Calculated properties

hybrid DFT (HSE06) predicts that Pb2SbNbO6 (space group #25) has a computed band gap of 1.3 eV.
DFT (LDA) gives HfZrI8 (space group P2) a harmonic average of the effective mass of holes over crystal directions of 0.500 m0.
MACE-MPA-0 (machine-learned potential) predicts that GeSi3O8 (space group #143) (-0.8% uniaxial strain parallel to [0001]) has an average volume per atom of 17 Å^3/atom.
PET-OMat-S (machine-learned potential) predicts that the Co-Ni-Al compound Co2NiAl (space group #12) has an average volume per atom of 11 Å^3/atom.
DFT (LDA) gives TaNbC2 (space group P-6m2) (-0.8% biaxial strain in the (0001) plane) a wavenumber of the lowest-lying optical phonon at the Brillouin zone centre (negative if imaginary) of 211.6 cm^-1.
PET-OMat-S (machine-learned potential) predicts that the Fe-Co-Pd compound Fe4Co3Pd (space group #229) has an average volume per atom of 12 Å^3/atom.
PBEsol+D3(BJ) gives an atomically thin sheet of gallium monotelluride (GaTe) (uniaxial strain of +3% in the sheet plane, transverse to the shortest primitive vector, no Poisson relaxation) (remark: without LO-TO splitting) a highest Γ-point phonon frequency of 297 cm^-1.
PET-OMat-S (machine-learned potential) gives the manganese zinc sulfide MnZnS2 (space group #8) an average volume per atom of 21 Å^3/atom.
DFT (PBE) predicts that the Pd-Ni compound PdNi (space group #187) (alternating spin-up and spin-down (10-11) planes) has an average volume per atom of 13 Å^3/atom.
DFT (PBEsol) gives CdZn4Se5 (space group I-4m2) (-3% biaxial strain in the (100) plane) an electron effective mass of 0.09 m0.
HSE06@PBE predicts that the cesium zinc bromide Cs3ZnBr5 (space group #140) has a computed minimum direct energy gap of 4.937 eV.
DFT (PBEsol) predicts that Al4TeSeS2 (space group #42) (remark: doubtful: it relaxed to a cell whose proportions differ from the given one's by over 8%) has an average volume per atom of 23 Å^3/atom.
LAK predicts that Al6SiGe (space group #187) (+3% strain along the [1-100] axis, no transverse cell relaxation) has a computed band gap of 0.0 eV.
DFT (LDA) predicts that the tin lead sulfide SnPb2S3 (space group #139) (+0.75% uniaxial strain parallel to [001]) has an energy relative to the unstrained structure of 0.679 meV/atom and a tension-positive uniaxial stress of 1.170 GPa.
r2SCAN+rVV10 predicts that H4FePtO4 (space group #10) (remark: doubtful: it includes the strain energy of another functional's geometry) has a ΔEf of -0.8 eV/atom.
PBE+D3(BJ) gives PtSeTe (space group P3m1) (at 2 GPa) a lattice constant a of 3.907 angstrom, a lattice parameter c of 4.819 angstrom, a crystal density of 10.47 g cm⁻³, an average nearest-neighbor distance of 2.599 angstrom, a shortest Se–X distance (X in the first shell) of 2.576 angstrom and a maximum first-shell Se–neighbour separation r_max of 2.576 angstrom.